SrGa2 (P6/mmm) was studied in PET-OMAD-S (machine-learned potential), where its atomic volume equals 25 Å³ per atom.

Within GGA-PBE, Zr₃W₃C₅ (Cm) is found to have a D(E) averaged from about 0.4 eV below to about 0.4 eV above EF of 0.372 states/eV per atom.

Within GGA-PBE, TaMo₃N₄ (C2/m) is found to have a D(E) averaged from about 0.2 eV below to about 0.2 eV above EF of 0.465 states/eV per atom.

Within r²SCAN, CoPd3Ni2Si3 (I-4m2) (at 3 GPa) is found to have a (V − V0)/V0 of -1.672 %.